Q: What does PBEsol give for Ru₂CoAl₄ (R3̄m) (-1% uniaxial strain parallel to [112̄0]) (remark: without LO-TO splitting)?
A: The highest optical phonon frequency at Γ is 360 cm^-1.

Task: estimate the PBEsol result for Bi₂O₂Te (Fmmm).
Answer: average volume per atom 19.9 Å³/atom

Task: estimate the SevenNet-0 (machine-learned potential) result for ordered In₀.₂₅Ga₀.₇₅P₀.₇₅Sb₀.₂₅ (P3m1).
Answer: heat of formation -0.26 eV per atom

Task: estimate the r²SCAN result for ordered TiTa₀.₅Nb₀.₅C₂ (P2/m).
Answer: average volume per atom 10.7 Å³/atom

Task: estimate the revPBE0 result for TiPdGe (F-43m) (-1.5% biaxial strain in the (110) plane).
Answer: calculated Eg 1.56 eV

Task: estimate the rev-vdW-DF2 result for MoAu₆Al (P4/mmm) (remark: not the ground state; doubtful: the run may have ended in a false, metastable or unconverged electronic or spin state).
Answer: magnetic moment 0.00 μB per atom

Q: What does r²SCAN give for ZrIrCuZn (I-4m2)?
A: The average volume per atom is 15.3 Å³/atom.

Task: estimate the r²SCAN result for Sn₄Ge₃Pb₃ (R3m).
Answer: average DOS within approximately ±0.4 eV of the Fermi level 0.145 states/eV per atom and maximum zone-centre vibrational frequency of the computational cell 213.9 cm^-1